Simulation summary

Zr4AlGe7 (I-4m2) was studied in r2SCAN, where its perceptual lightness L* equals 79, its a* coordinate in CIELAB color space equals 0.00, its CIELAB yellow-blue coordinate b* equals 1 and its C* equals 1.
Within r2SCAN, cubic nickel palladium oxide (Ni₃PdO) (Pm3̄m) is found to have a perceptual lightness L* of 77, an a* coordinate in CIELAB color space of 3, a CIELAB yellow-blue coordinate b* of -1 and a C* of 3.